Calculated properties

At the EAM (force field) level, Ta5Ag3 (space group C2/m) (+1.6% biaxial strain in the (010) plane, other dimensions held) shows an energy relative to the unstrained cell of 9.746 meV/atom and a mean in-plane stress, positive in tension of 5.173 GPa.
At the PET-MAD-S 1.6 (machine-learned potential) level, Mo3W4 (space group I4/mmm) (+2% uniaxial strain along [110]) shows an energy relative to the unstrained cell of 5.249 meV/atom and a uniaxial stress, positive in tension of 5.366 GPa.
According to r2SCAN-L, AgAuPt6 (space group P4/mmm) (+3% biaxial strain in the (001) plane) (remark: doubtful) has an energy relative to the unstrained cell of 13.72 meV/atom.
At the r2SCAN meta-GGA level, Pd2Ta5 (space group I4/mmm) (+3.6% uniaxial strain along [100]) (remark: doubtful) shows an energy relative to the unstrained cell of 10.37 meV/atom.